Simulation summary

When V-doped polar orthorhombic (Pca2_1) HfO2 with V on 12.5% of the cation sites and compensating vacancies on 3.12% of the cation sites (fully relaxed, one Hf27V4O64 SQS, uniform shift-across (SA) switching path through Pbcm, O passing through the cation planes) is calculated with DFT-PBEsol (remark: not checked against measurements), the energy barrier for polarization reversal is 148.9 meV per formula unit, the ΔE(reversed − initial), same dopant site occupancy is 5.5 meV per formula unit and the Ps along c (ΔP/2) is 80.4 μC/cm². We ran DFT-PBEsol on Ce-alloyed polar Pca2₁ HfO2 with Ce on 9.38% of cation sites (at zero stress, one Hf29Ce3O64 SQS realization, spatially uniform switching, roles of polar and spacer layers exchanged) (remark: not checked against measurements; another path to the same state is lower) and found that its energy barrier for polarization reversal is 77.2 meV per formula unit. When polar orthorhombic (Pca21) HfO2 with Sc on 6.25% of the cation sites and F on 3.12% of the anion sites (unstressed, one Hf30Sc2O62F2 SQS, +P to −P along the lowest unconstrained path located, 32 f.u. switched) is calculated with DFT (LDA) (remark: not checked against measurements), the energy barrier for polarization reversal is 49.9 meV per formula unit. When gadolinium-doped wurtzite AlN (4.17% of cation sites) (unstressed, one Al46Gd2N48 SQS, +P to −P along the lowest unconstrained path located, 48 f.u. switched) is calculated with DFT (LDA) (remark: not checked against measurements), the energy barrier for polarization reversal is 85.1 meV per formula unit.